DFT results

one Au atom on free-standing pristine monolayer h-BN, at 6% biaxial tension | rev-vdW-DF2 on r2SCAN+rVV10 geometries (remark: not checked against measurements) | permeation barrier across the sheet, referenced to the landing site 5.71 eV
one Ru atom on free-standing monolayer 1T-HfS2 with one S vacancy in the upper face | rev-vdW-DF2 on r2SCAN+rVV10 geometries (remark: not checked against measurements; assumes that the spin changes freely) | penetration barrier from above, relative to the landing site 1.25 eV | penetration barrier from below, relative to the landing site 1.93 eV
Na single atom on free-standing 1H-phase MoS2 monolayer with one Re dopant occupying one Mo site | r2SCAN+rVV10 (remark: not checked against measurements) | permeation barrier across the sheet, referenced to the landing site 7.26 eV
one K atom on free-standing pristine monolayer 1H-MoTe2 | HSE06+rVV10 on r2SCAN+rVV10 geometries (remark: not checked against measurements) | permeation barrier across the sheet, referenced to the landing site 5.15 eV
one In atom on a free-standing 1H-MoTe2 sheet with an isolated Mo vacancy | HSE06+rVV10 on r2SCAN+rVV10 geometries (remark: not checked against measurements; a trap on the path costs more to leave; assumes that the spin changes freely; leaving the opening costs more) | permeation barrier across the sheet, referenced to the landing site 0.51 eV
isolated Mo atom on suspended single-layer h-BN containing a V_B, strained 4% biaxially in tension | rev-vdW-DF2 on r2SCAN+rVV10 geometries (remark: not checked against measurements; leaving the opening costs more) | permeation barrier across the sheet, referenced to the landing site 1.00 eV
one W atom on free-standing graphene with a four-atom hole (one C and its three neighbours) whose 6 rim atoms each carry one H | RPBE on r2SCAN+rVV10 geometries (remark: not checked against measurements; a trap on the path costs more to leave; leaving the opening costs more) | permeation barrier across the sheet, referenced to the landing site 0.67 eV
one Cs atom on a free-standing 1H-MoS2 sheet with an isolated Mo vacancy | r2SCAN+rVV10 (remark: not checked against measurements) | permeation barrier across the sheet, referenced to the landing site 5.74 eV